Simulation summary

According to r2SCAN+rVV10, Mo3TeS3 (space group R-3) has a density of 6.20 g/cm³, an energy above competing phases of 35 meV/atom, a cohesive energy of 4.92 eV/atom and a states at Fermi level of 0.58 per eV per atom.

According to r²SCAN, Cs2KTl2F5 (space group P42/m) has a density of 5.76 g/cm³, an energy above competing phases of 37 meV/atom and a cohesive energy of 3.52 eV/atom.

According to r2SCAN+U, ScCrF6 (space group R32) has a density of 3.33 g/cm³ and an energy above competing phases of 5 meV/atom.

According to r²SCAN, K2PdBr5 (space group P4/m) has a density of 3.66 g/cm³, an energy above competing phases of 19 meV/atom and a cohesive energy of 2.75 eV/atom.